Calculated properties

PET-OMat-S (machine-learned potential) gives a neutral vacancy on the C sublattice (next to 4 Nb and 2 Ti) in Ti3Nb3C2N4 (#6) (24-atom simulation cell, with respect to the elemental phases) a defect formation energy of 0.44 eV. DFT (PBEsol) predicts that a neutral Zr-on-Sn antisite (site 1 of 4) in ZrMn6AlSn5 (#187) (39-atom simulation cell, with respect to the elemental phases) has a defect formation energy of -0.05 eV. DFT (PBEsol) gives a neutral vacancy on the Pd sublattice in PtPdSi2 (#11) (32-atom simulation cell, with respect to the elemental phases) a defect formation energy of 1.84 eV. HSE06 hybrid DFT predicts that a neutral vacancy on the Al sublattice (site 2 of 4) in Hf3NbAl8 (#160) (48-atom simulation cell, with respect to the elemental phases) (remark: doubtful: it includes the strain energy of another functional's geometry) has a defect formation energy of 0.85 eV. r2SCAN meta-GGA predicts that the neutral Li self-interstitial in LiSnS2 (#166) (28-atom simulation cell, with respect to the elemental phases) (remark: doubtful: the cells may differ in a second way, such as a distortion that only some of them made, so their differences needn't come from the stated change) has a defect formation energy of -1.34 eV. HSE06 hybrid DFT predicts that a neutral Cd vacancy (5-fold site) in CdZnGeO4 (Cm) (28-atom cell, from the pure elements) (remark: doubtful: it includes the strain energy of another functional's geometry) has a defect formation energy of 5.26 eV. DFT (PBEsol) predicts that a neutral Ni-on-As antisite (4-fold site) in Y2Ni4GeAs3 (#115) (30-atom simulation cell, with respect to the elemental phases) has a defect formation energy of 0.55 eV. r2SCAN+rVV10 predicts that a neutral vacancy on the O sublattice (next to 1 Mn, 1 Rh and 1 Te) in MnRh2TeO8 (#10) (24-atom simulation cell, with respect to the elemental phases) (remark: doubtful: it includes the strain energy of another functional's geometry) has a defect formation energy of 2.58 eV. SevenNet-0 (machine-learned potential) predicts that a neutral Ag-on-V antisite in VAgAl2 (P4/mmm) (32-atom cell, from the pure elements) has a defect formation energy of 0.65 eV. HSE06 hybrid DFT predicts that a neutral Zn vacancy (site 1 of 2) in TiRh4Zn2Ge (P4/mmm) (32-atom cell, from the pure elements) (remark: doubtful: it includes the strain energy of another functional's geometry) has a defect formation energy of 0.91 eV. r2SCAN meta-GGA predicts that a neutral Pd-on-In antisite (next to 1 Al, 5 In and 8 Pd) in ordered PdIn0.75Al0.25 (#123) (32-atom simulation cell, with respect to the elemental phases) (remark: doubtful) has a defect formation energy of 0.27 eV. r2SCAN+SOC gives a neutral Sc vacancy in ScTaRuIr (F-43m) (32-atom cell, from the pure elements) a defect formation energy of 2.11 eV. HSE06 hybrid DFT gives a neutral Al-on-Zr antisite in Zr2Co2Al (P4/mbm) (30-atom cell, from the pure elements) (remark: doubtful: it includes the strain energy of another functional's geometry) a defect formation energy of 0.84 eV. r2SCAN+rVV10 predicts that a neutral Pt-on-Se antisite (site 1 of 4) in Pt4SSe4Te3 (#6) (24-atom simulation cell, with respect to the elemental phases) has a defect formation energy of 1.19 eV. DFT (PBEsol) predicts that the neutral Te self-interstitial in Ge6SSe4Te (#1) (24-atom simulation cell, with respect to the elemental phases) has a defect formation energy of 2.42 eV. r2SCAN-L gives a neutral Au-on-Al antisite (site 1 of 4) in CaAu4Al8Si (#99) (28-atom simulation cell, with respect to the elemental phases) (remark: doubtful: it includes the strain energy of another functional's geometry) a defect formation energy of -0.08 eV. r2SCAN meta-GGA gives a neutral Al-on-Ga antisite in GaAlPSb (P-4m2) (32-atom cell, from the pure elements) a defect formation energy of -0.26 eV. DFT (PBEsol) predicts that a neutral Zr-on-Ta antisite (site 2 of 2) in HfZr3Ta2N6 (#8) (36-atom simulation cell, with respect to the elemental phases) has a defect formation energy of -1.27 eV. HSE06 hybrid DFT predicts that neutral F in an interstitial position in Ga7P3As2Sb2 (#8) (42-atom simulation cell, with respect to the elemental phases) (remark: doubtful: it includes the strain energy of another functional's geometry) has a defect formation energy of -2.07 eV. HSE06 hybrid DFT predicts that the neutral H self-interstitial in beta-CaB2H8 (#84) (44-atom simulation cell, with respect to the elemental phases) (remark: doubtful: it includes the strain energy of another functional's geometry) has a defect formation energy of 3.26 eV. SCAN gives a neutral Br-on-Cl antisite in CsAgBr2Cl (#139) (30-atom simulation cell, with respect to the elemental phases) (remark: doubtful: it includes the strain energy of another functional's geometry) a defect formation energy of 0.24 eV. r2SCAN meta-GGA predicts that a neutral Mo-on-Cu antisite (next to 9 Al and 3 W) in WMoCu2Al8 (P312) (36-atom cell, from the pure elements) has a defect formation energy of -1.65 eV. r2SCAN meta-GGA gives a neutral vacancy on the Ta sublattice in TaRhCu2 (#119) (36-atom simulation cell, with respect to the elemental phases) a defect formation energy of 1.53 eV. PET-OMAD-S (machine-learned potential) gives a neutral vacancy on the Pd sublattice (12-fold site) in La2Pd5Si2 (#123) (36-atom simulation cell, with respect to the elemental phases) a defect formation energy of 1.18 eV. rVV10 predicts that the neutral W self-interstitial in TaW3S7Se (#8) (24-atom simulation cell, with respect to the elemental phases) (remark: doubtful: the cells may differ in a second way, such as a distortion that only some of them made, so their differences needn't come from the stated change) has a defect formation energy of 2.00 eV. DFT (PBEsol) predicts that a neutral vacancy on the C sublattice (site 2 of 2) in Zr5C4N (#71) (30-atom simulation cell, with respect to the elemental phases) has a defect formation energy of 1.17 eV. MS-PBEl predicts that a neutral vacancy on the Mg sublattice in MgRh3B (#38) (30-atom simulation cell, with respect to the elemental phases) (remark: doubtful: it includes the strain energy of another functional's geometry) has a defect formation energy of 2.44 eV. DFT (PBEsol) predicts that a neutral Te-on-Y antisite in La3Y2ScTe6 (C2/m) (36-atom cell, from the pure elements) has a defect formation energy of 2.18 eV. r2SCAN+rVV10 gives a neutral Mg-on-Cd antisite (site 3 of 3) in Mg3Cd3S5Te (#8) (36-atom simulation cell, with respect to the elemental phases) a defect formation energy of -1.67 eV. MACE-MPA-0+D3(BJ) (machine-learned potential) gives the neutral Se self-interstitial in HfZr3S6Se2 (#1) (24-atom simulation cell, with respect to the elemental phases) a defect formation energy of 1.28 eV. PET-MAD-S 1.6+D3(BJ) (machine-learned potential) gives neutral F in an interstitial position in NbW2ReSe8 (#44) (24-atom simulation cell, with respect to the elemental phases) a defect formation energy of -0.75 eV. r2SCAN meta-GGA predicts that a neutral As vacancy (next to 6 In) in In2AlAs3 (P-3m1) (24-atom cell, from the pure elements) has a defect formation energy of 0.34 eV.